At the DFT (r2SCAN) level, Ti2GeO2 (C2/m) shows a density of 5.40 g/cm3, an energy relative to competing phases of 84 meV/atom, a cohesive energy of 6.00 eV atom⁻¹ and a DOS(E_F) of 0.41 per eV per atom. At the DFT (r2SCAN) level, NaTi(CN2)2 (R-3m, rhombohedral) shows a density of 2.70 g/cm3, an energy relative to competing phases of 107 meV/atom and a cohesive energy of 5.59 eV atom⁻¹. According to DFT (r2SCAN), Ta3AgSi (P21/m) has a density of 13.37 g/cm3, a cohesive energy of 6.63 eV atom⁻¹ and a DOS(E_F) of 0.358 per eV per atom. At the DFT (r2SCAN) level, SrAu4S3 (P4/nmm, tetragonal) shows a density of 8.03 g/cm3, an energy relative to competing phases of 193 meV/atom and a cohesive energy of 3.55 eV atom⁻¹. At the DFT (r2SCAN) level, ZrNbMoN5 (P4mm, tetragonal) shows a density of 5.30 g/cm3, an energy relative to competing phases of 155 meV/atom, a cohesive energy of 6.11 eV atom⁻¹ and a DOS(E_F) of 0.07 per eV per atom. According to r²SCAN+U, BeMnO2 (I-42d, tetragonal) has a density of 4.21 g/cm3 and an energy relative to competing phases of 64 meV/atom. At the r²SCAN+rVV10 level, Cr4Sb2P3 (Pmn2_1, orthorhombic) shows a density of 5.90 g/cm3, an energy relative to competing phases of 64 meV/atom, a cohesive energy of 3.83 eV atom⁻¹ and a DOS(E_F) of 0.16 per eV per atom. At the DFT (r2SCAN) level, CsMnIrH6 (P3m1, trigonal) shows a density of 3.50 g/cm3, an energy relative to competing phases of 15 meV/atom and a cohesive energy of 3.05 eV atom⁻¹.